Calculated properties

formula & theory & shortest distance across the interface [Å] & interface dipole potential step ΔV [eV] \\
\hline
gold(111) (Fm$\bar{3}$m)/lithium hydroxide (001) (P4/nmm) stack & r2SCAN+rVV10 & 2.54 & 0.963 \\